{"compound": "Ba2Ga2Al2Se7S", "space_group": "Cm", "method": "DFT (r2SCAN)", "Debye temperature from elastic constants [K]": 217.3}
{"compound": "N8 Si1 Sn5", "space_group": "Pm", "method": "MACE-MPA-0 (machine-learned potential)", "ΔH_f [eV/atom]": 0.06}
{"compound": "Cd1 Cs3 H5", "space_group": "I4/mcm", "method": "LC-ωPBE", "computed maximum gap around the Fermi energy [eV]": 8.684, "computed E_LUMO − E_HOMO [eV]": 8.684}
{"compound": "Co2PtNi2", "space_group": "I4/mmm", "system": "(110) surface, 3.6 Å film", "method": "DFT (r2SCAN)", "magnetization M [μB/atom]": 1.24}